Computed values

wurtzite GaN, Vac$_{N}$-Cd$_{Ga}$ pair, charge +1, spin 1/2, about Cs symmetry, nucleus: Ga with 4 N at 1.93 to 1.99 Å, 6.23 Å from the atom with the most spin, mean of 2 alike
functional: DD-PBE0 on HSE06 geometries
remark: this charge is never the stable one
C$_Q$(⁶⁹Ga): 12.7 MHz
spin density integrated over the atom's Voronoi cell: 0.004 electrons